Calculated properties

Compound & System & Functional & Remark & Core-level Sn 3d5/2 binding energy (from the vacuum level of the adsorbate-free surface, calibrated to one measured line) [eV] \\
\hline
pristine rutile SnO$_{2}$(110) & surface Sn atom (bonded to 5 O, and to F of the adsorbate; 1.5 Å below the adsorbate-free surface's top heavy atom) beside reacted MoF6 (split into F5Mo (on O and Sn) and F (on Sn)), surface coverage 0.78 nm⁻² & HSE06 ΔSCF on r²SCAN+rVV10 geometries & its lab check passed, but had no case like this; its calibration, in a metal, may not carry over; other products may be lower; less sure, as electrons probably drifted into a level that the hole pulls down & 493.90 \\
ZrO$_{2}$(-111) (monoclinic, clean surface) & Sn atom (bonded to 4 N, and to 2 O of the surface) of intact adsorbed Sn(NMe2)4, surface coverage 0.75 nm⁻² & PBEsol ΔSCF on r²SCAN+rVV10 geometries & its lab check passed, but had no case like this; its calibration, in a metal, may not carry over & 490.73 \\